First-principles data

## AsP$_{2}$RbZn$_{4}$ [No. 123]
HSE06 results
calculated electronic band gap: 1.0 eV

## antifluorite Mg$_{2}$Si
HSE06 results
net spin moment: 0.0 μB/atom

## BeCl$_{4}$Ra [No. 88], gap: HSE06, wavelength: 589, thickness: 500
r2SCAN+rVV10 with independent particles and HSE06's gap, where absorption reaches 1 per μm results
remark: by direct transitions alone, 0.14 eV above the indirect gap
absorption onset (α = 1 μm⁻¹): 6.98 eV

## F$_{3}$Sc [No. 221]
r2SCAN+D4 results
E$_{form}$: -4.3 eV per atom
measured: formation enthalpy = -1658 kJ/mol (298 K)

## B$_{2}$Os$_{2}$Y [No. 70]
r2SCAN results
net spin moment: 0.0 μB/atom

## B$_{4}$Li$_{2}$O$_{7}$ [No. 110]
r2SCAN+rVV10 results
net spin moment: 0.0 μB/atom

## GaKO$_{4}$Sn [No. 11], temperature: 300
Boltzmann equation in PET-MAD, on a structure that the potential relaxed and DFT didn't results
mean phonon thermal conductivity κ$_{ph}$ at 300 K from the Peierls-Boltzmann equation with a learned interatomic potential: 4.97 W/mK
κ$_{ph}$ at 300 K along the most thermally conductive direction, from the BTE using a machine learning potential (MLP): 6.35 W/mK
κ$_{L}$ along the lowest-κ direction at 300 K (MLIP, BTE): 2.38 W/mK
anisotropy factor κ$_{lat}$(max)/κ$_{lat}$(min) at T = 300 K from the BTE with MLIP force constants: 2.67
average isotopically pure lattice thermal conductivity at 300 K (BTE, machine-learning potential): 5.02 W/mK
mean relative phonon linewidth at 300 K (BTE, machine-learning potential): 2.7 %

## Be$_{3}$CaO$_{4}$ [No. 190]
r2SCAN results
density: 2.80 g cm⁻³
crystal binding energy relative to isolated atoms: 6.07 eV per atom

## AsMgPd$_{5}$ [No. 123]
PBEsol, quasi-harmonic to first order results
direction-averaged linear CTE at 300 K from PBEsol: 11.0 ppm/K
average α$_{L}$ (PBEsol, 300–1000 K): 11.5 ppm/K
Grüneisen γ (PBEsol, 300 K): 2.01
PBEsol thermal pressure coefficient at 300 K: 5.12 MPa/K

## KNa3Cl4 [Pm-3m]
r2SCAN+rVV10 results
E$_{form}$: -2.1 eV per atom

## HN$_{3}$W$_{2}$ [No. 194]
rev-vdW-DF2 results
average volume per atom: 9 A^3/atom

## Nb$_{6}$PdSn [No. 200], wavelength: 633, thickness: 10
r2SCAN, from the optical spectrum results
conduction-electron plasma energy: 3.51 eV

## HInPd$_{3}$ [No. 221]
r2SCAN results
maximum zone-center phonon frequency without the nonanalytic correction: 433 cm⁻¹
lowest optical phonon frequency: 120 cm⁻¹
ν(H) with the other atoms fixed: 431 cm⁻¹

## calcite BLuO$_{3}$
HSE06 results
calculated electronic band gap: 7.0 eV

## CuGeLi$_{2}$ [No. 225]
r2SCAN results
maximum zone-center phonon frequency without the nonanalytic correction: 423 cm⁻¹
lowest optical phonon frequency: 91 cm⁻¹
root mean square phonon frequency ω$_{rms}$: 295 cm⁻¹

## Ca$_{2}$Pb [No. 62]
r2SCAN, quasi-harmonic to first order results
average linear CTE at 300 K (r2SCAN): 16.7 ppm/K
average linear thermal expansion coefficient from 300 to 1000 K calculated with r2SCAN: 17.1 ppm/K
mode-averaged Grüneisen parameter at 300 K calculated with the r²SCAN functional: 1.19
thermal pressure coefficient αK_T at 300 K calculated with r²SCAN: 1.46 MPa/K